DFT results

When neutral lithium in an interstitial position in tetragonal HfSi<sub>5</sub>N<sub>8</sub> (#82) (28-atom cell) is calculated with DFT-r2SCAN, the maximum host-atom displacement is 0.323 Å.
When neutral oxygen in an interstitial position in rhombohedral Be<sub>4</sub>CdS<sub>3</sub>Se<sub>2</sub> (#160) (40-atom cell) is calculated with DFT-PBEsol, the maximum host-atom displacement is 0.432 Å.
When neutral lithium in an interstitial position in Al<sub>2</sub>ZnO<sub>4</sub> spinel (#227) (28-atom cell) is calculated with DFT-r2SCAN, the maximum host-atom displacement is 0.303 Å.
We ran DFT-PBEsol on neutral hydrogen in an interstitial position in orthorhombic CoTe<sub>2</sub> (#58) (24-atom cell) and found that its maximum host-atom displacement is 0.186 Å.
When a neutral Ge interstitial in Sn5GeSi4 (Cm) (30-atom cell) is calculated with DFT-PBEsol, the maximum host-atom displacement is 2.904 Å.
We ran DFT-PBE on a neutral phosphorus self-interstitial in tetragonal Sn<sub>2</sub>PbZn<sub>3</sub>P<sub>6</sub> (#115) (24-atom cell) and found that its maximum host-atom displacement is 1.671 Å.
We ran DFT-PBEsol on neutral lithium in an interstitial position in rhombohedral SiC (#160) (under +2% of biaxial strain in the (111) plane, 54-atom cell) and found that its maximum host-atom displacement is 0.087 Å.
When neutral copper in an interstitial position in monoclinic ordered Ga<sub>0.2</sub>Al<sub>0.8</sub>P (#8) (30-atom cell) is calculated with DFT-PBE, the maximum host-atom displacement is 0.074 Å.
We ran r2SCAN+rVV10 on neutral hydrogen in an interstitial position in orthorhombic C (#69) (48-atom cell) and found that its maximum host-atom displacement is 0.045 Å.
We ran DFT-r2SCAN on a neutral hafnium self-interstitial in tetragonal ordered Hf<sub>0.25</sub>Ti<sub>0.25</sub>Zr<sub>0.5</sub>O<sub>2</sub> (#121) (24-atom cell) (remark: doubtful: a label or description may not fit the structure that was computed) and found that its maximum host-atom displacement is 2.402 Å.
When a neutral iodine self-interstitial in rhombohedral ordered RbO<sub>3</sub>I<sub>0.5</sub>Br<sub>0.5</sub> (#160) (30-atom cell) is calculated with DFT-r2SCAN, the maximum host-atom displacement is 1.280 Å.
We ran DFT-r2SCAN on neutral xenon in an interstitial position in rhombohedral YbNaS<sub>2</sub> (#166) (28-atom cell) and found that its maximum host-atom displacement is 2.202 Å.